AgGaTeSe (space group No. 24) by r²SCAN => bulk modulus 50 GPa
Au2TeSe2 (space group No. 12) by r2SCAN+rVV10 => energy of formation 0.10 eV/atom
antifluorite dicalcium germanide by r2SCAN+rVV10 => energy of formation -0.73 eV/atom
Sc2Fe3Si (space group No. 194) by r²SCAN => transmittance of daylight through a film 10 nm thick 19 %, plasmonic quality −ε1/ε2 at 633 nm 0.05, reflectance at 633 nm 57 %, contrast of the reflectance between polarisations at 633 nm 12 points, mean ε2 of the transitions between bands from 800 to 2500 nm 43.6, mean absorption of a small sphere in water from 700 to 1350 nm 3.7 μm² per μm³
Sr2ScF7 (space group No. 14) by r²SCAN => volume 13.6 Å³/atom
orthorhombic calcium hafnate by HSE06 => theoretical least direct gap 6.15 eV
post-perovskite CaPtO3, temperature: 300, mass of: Pt, mass: 28.1 by Boltzmann equation in r2SCAN, with Pt's mass set to 28.1 => mean lattice thermal conductivity at 300 K by the Boltzmann equation in r2SCAN, with one element's mass changed 25.47 W/(m K), lattice thermal conductivity in its best direction at 300 K by the Boltzmann equation in r2SCAN, with one element's mass changed 40.60 W/(m K), lattice thermal conductivity in its worst direction at 300 K by the Boltzmann equation in r2SCAN, with one element's mass changed 14.42 W/(m K), ratio of the best direction's lattice thermal conductivity to the worst's at 300 K by the Boltzmann equation in r2SCAN, with one element's mass changed 2.82, mean lattice thermal conductivity with one isotope of each element at 300 K by the Boltzmann equation in r2SCAN, with one element's mass changed 25.88 W/(m K), mean width of the phonons, as a share of their frequency, at 300 K by the Boltzmann equation in r2SCAN, with one element's mass changed 0.75 %
Si2S (space group No. 63) by r2SCAN+D4 => shear modulus 28 GPa, Young's modulus 67 GPa
Mg3WO6 (space group No. 148) by r2SCAN+U, of the electrons alone, at long wavelengths => birefringence 0.028, refractive index 1.937
Lu3PtAl3Ge2 (space group No. 189) by r²SCAN => energy of formation -0.94 eV/atom
Cs2ZrO3 (space group Cmcm) by r²SCAN => lattice thermal conductivity in its best direction at 300 K by the Boltzmann equation in r2SCAN 3.34 W/(m K)
KN5 (potassium pentazolate) (space group No. 63) by r²SCAN => energy of formation 0.03 eV/atom
Sn2Te3 (space group No. 166) by Boltzmann equation in the hybrid HSE06+D3 (remark: without scattering by electrons; metallic, and in good metals electrons carry most of the heat; the lattice part leaves out scattering by electrons, so may be too high) => ratio of the best direction's lattice thermal conductivity to the worst's at 300 K by the Boltzmann equation in HSE06 1.47, lattice thermal conductivity in its worst direction at 300 K by the Boltzmann equation in HSE06 1.82 W/(m K), mean lattice thermal conductivity in HSE06 at 300 K 2.39 W/(m K)
K3AsSe4 (space group No. 62) by HSE06 => energy of formation -0.92 eV/atom
hcp zirconium by r²SCAN => bulk modulus 95 GPa; vs expt.: bulk modulus 91 GPa (polycrystal, crystal bar)
La2Ni4ZnGe3 (space group No. 99) by r²SCAN (remark: the magnetic order is undecided) => net moment 0.10 μB/atom
Ti2SnC MAX phase (space group P63/mmc) by r2SCAN, for the best-conducting or the mean polarisation (remark: above a zero of ε1 at 1.31 eV that is too damped to count) => energy of the lowest plasmon for the best-conducting or the mean polarisation 16.15 eV
BiGa2S4 (space group No. 126) by HSEsol => theoretical least direct gap 3.38 eV, theoretical band gap with spin-orbit coupling 2.40 eV, density 4.72 g/cm³, energy above competing phases -30 meV/atom
YNiAl4 (space group No. 63), temperature: 300 by Boltzmann equation in PET-MAD, on a structure that the potential relaxed and DFT didn't (remark: without scattering by electrons; metallic, and in good metals electrons carry most of the heat; the lattice part leaves out scattering by electrons, so may be too high) => lattice thermal conductivity along b at 300 K by the Boltzmann equation in a learned potential 5.73 W/(m K), lattice thermal conductivity along c at 300 K by the Boltzmann equation in a learned potential 6.79 W/(m K)
antifluorite magnesium germanide by r²SCAN => lattice thermal conductivity in its best direction at 300 K by the Boltzmann equation in r2SCAN 10.14 W/(m K), mean lattice thermal conductivity with one isotope of each element at 300 K by the Boltzmann equation in r2SCAN 10.85 W/(m K), share of the heat-carrying phonons' scattering that is by four-phonon collisions at 300 K by the Boltzmann equation in r2SCAN 7.9 %, free path beyond which half of the heat is carried at 300 K by the Boltzmann equation in r2SCAN 14.6 nm, lattice thermal conductivity along a at 300 K by the Boltzmann equation in r2SCAN 10.14 W/(m K), lattice thermal conductivity along b at 300 K by the Boltzmann equation in r2SCAN 10.14 W/(m K); vs expt.: thermal conductivity 10 W/(m K) (298 K, modulated Angström method)
MnScO3 (space group No. 14) by r²SCAN => bulk modulus 140 GPa
AgGaSnS4 (space group I-4) by HSE06 with spin-orbit coupling where it matters, averaged at 300 K, over all directions => mean hole mass in HSE06 1.98 mₑ
Sr2ZnIrO6 (space group I4/m), (112) surface by r²SCAN => surface energy 1.14 J/m2
α-dicobalt silicide by r2SCAN+rVV10, from the optical spectrum => plasma energy of the free electrons 3.06 eV